Calculated properties

| Crystal | Space group | Functional | Remark | Result | experiment |
|---|---|---|---|---|---|
| rhombohedral PbMnCl6 | R-3m | r²SCAN+rVV10 | - | maximum local moment m_max 2.87 μB; magnetization 0.00 T; energy of the lowest non-ferromagnetic order relative to the ferromagnetic state -11 meV per magnetic atom | - |
| monoclinic CsCr5Te2S6 | C2/m | r²SCAN | - | maximum local moment m_max 2.81 μB; magnetization 0.57 T; energy of the lowest non-ferromagnetic order relative to the ferromagnetic state 0.0 meV per magnetic atom | - |
| orthorhombic CoPtRh2O6 | Cmmm | r²SCAN+U | - | maximum local moment m_max 2.58 μB; magnetization 0.15 T; absolute value of the spin polarization at E_F 79 %; energy of the lowest non-ferromagnetic order relative to the ferromagnetic state 47.6 meV per magnetic atom | - |
| cubic Tl2MnF6 | F-43m | r²SCAN+U | - | maximum local moment m_max 4.16 μB; magnetization 0.00 T; energy of the lowest non-ferromagnetic order relative to the ferromagnetic state -34 meV per magnetic atom | - |
| tetragonal MnHgSn | P4/nmm | r²SCAN | the magnetic order is undecided | maximum local moment m_max 4.08 μB; magnetization 0.00 T; absolute value of the spin polarization at E_F 0.0 %; energy of the lowest non-ferromagnetic order relative to the ferromagnetic state -2 meV per magnetic atom | - |
| tetragonal Ra2CrWO6 | I4/mmm | r²SCAN+U+rVV10 | - | maximum local moment m_max 2.42 μB; magnetization 0.00 T; energy of the lowest non-ferromagnetic order relative to the ferromagnetic state -78 meV per magnetic atom | - |
| monoclinic NaMnTe2 | Pc | r²SCAN | - | maximum local moment m_max 4.22 μB; magnetization 0.00 T; absolute value of the spin polarization at E_F 0.0 %; energy of the lowest non-ferromagnetic order relative to the ferromagnetic state -9 meV per magnetic atom | - |
| Cs2MgCo2Se4 | P42/nnm | r²SCAN+rVV10 | - | maximum local moment m_max 2.32 μB; magnetization 0.00 T; energy of the lowest non-ferromagnetic order relative to the ferromagnetic state -93 meV per magnetic atom | - |
| monoclinic V3F8 | C2/m | r²SCANh | - | maximum local moment m_max 2.10 μB; magnetization 0.58 T; energy of the lowest non-ferromagnetic order relative to the ferromagnetic state 0.0 meV per magnetic atom | - |
| Ca2MnIrO6 | P21/c | r²SCAN | - | maximum local moment m_max 2.64 μB; magnetization 0.21 T; absolute value of the spin polarization at E_F 100 %; energy of the lowest non-ferromagnetic order relative to the ferromagnetic state 25 meV per magnetic atom | - |
| tetragonal Sr2MnTcO6 | I4/m | r²SCAN+U | - | maximum local moment m_max 3.26 μB; magnetization 0.20 T; absolute value of the spin polarization at E_F 90 %; energy of the lowest non-ferromagnetic order relative to the ferromagnetic state 29.9 meV per magnetic atom | - |
| hcp iron monohydride | P63/mmc | GGA-PBE | - | maximum local moment m_max 1.86 μB; magnetization 1.74 T; absolute value of the spin polarization at E_F 28 %; energy of the lowest non-ferromagnetic order relative to the ferromagnetic state 45 meV per magnetic atom | FeH (ε' (double hcp), P63/mmc): saturation moment per atom 1.1 μB (0 K, approximate, x about 1) |